First-principles data

| formula | case | functional | e²Qq/h of ¹¹⁵In [MHz] | integrated spin magnetization in the atom's Voronoi volume [electrons] |
|---|---|---|---|---|
| cubic diindium trioxide | point defect Ni_{In}, charge 0, spin 1/2, on the In site with 6 O at a mean 2.18 Å, about Ci symmetry, nucleus: In with 6 O at 2.12 to 2.24 Å, 3.79 Å from the atom with the most spin, mean of 2 alike | r²SCAN on HSE06 geometries | -129 | 0.001 |